DFT results

When an O atom (in CO2; bonded to C, and to Si of the surface; accepting an H bond from O) of reacted CO2 (turned into C2H3O2 (with CH3 from the slab, on Si)) on α-cristobalite SiO2(101) surface with 2.4 OSi(CH3)3 and 2.4 OH groups per nm² (adsorbed at an areal density of 0.61/nm²) is calculated with r²SCAN on r²SCAN+rVV10 geometries (remark: one of several forms of this termination; other products may be lower), the Bader effective charge of oxygen in the ground state is -1.39 e, the final-state Bader charge of O, including the core-hole charge is -0.80 e and the extra electrons in the adsorbate's Bader volumes with the core hole relative to the ground state (overestimate of charge transfer) is 0.41.
When a surface O atom (bonded to H and 2 Al, and to Al of the adsorbate; donating 2 H bonds to O; level with the adsorbate-free surface's top heavy atom) beside intact adsorbed AlCl on hydroxylated α-Al2O3(0001) (15.3 bridging OH/nm²) (adsorbed at an areal density of 0.73/nm²) is calculated with r²SCAN on r²SCAN+rVV10 geometries (remark: partly dissociated, with a bond stretched by over 18%), the Bader effective charge of oxygen in the ground state is -1.56 e and the final-state Bader charge of O, including the core-hole charge is -1.05 e.